DFT results

We ran r²SCAN on the (100) face of tetragonal Co4Pt3 (I4/mmm) (4.0 Å thick) and found that its mean NN distance is 2.416 Å, its geometric slab thickness excluding atomic radii is 3.529 Å and its minimum atomic pair distance r_min is 2.174 Å.